- AlBAs₂, sheet: GGA-PBEsol electron affinity 3.72 eV